DFT results

## TiRhP (P-62m), (10-10) surface, 21.5 Å film
DFT-r2SCAN results
computed VBM–CBM gap: 0.00 eV